A zinc substitutional neighboring a carbon interstitial defect in silicon (Si) (charge -1, spin 1/2, about C2v symmetry, nucleus: Si with 4 Si at 2.37 to 2.46 Å, 3.84 Å from the atom with the most spin, mean of 2 alike) was studied in r2SCAN on HSE06 geometries (remark: a lower, rearranged state exists; the isotropic part lacks core polarization), where its ²⁹Si a$_{iso}$ equals 5.31 MHz and its axial spin-dipolar term b of the ²⁹Si A-tensor (A∥ = a$_{iso}$ + 2b) equals 0.05 MHz. Zinc incorporated on the silicon sublattice in 4H-silicon carbide (4H polytype, charge +1, spin 3/2, on the hexagonal site of Si, about C3v symmetry, nucleus: Si with 4 C at 1.87 to 1.89 Å, 1.87 Å from the atom with the most spin, mean of 6 alike) was studied in r2SCAN on HSE06 geometries (remark: the isotropic part lacks core polarization), where its ²⁹Si a$_{iso}$ equals 7.39 MHz and its axial spin-dipolar term b of the ²⁹Si A-tensor (A∥ = a$_{iso}$ + 2b) equals -0.54 MHz.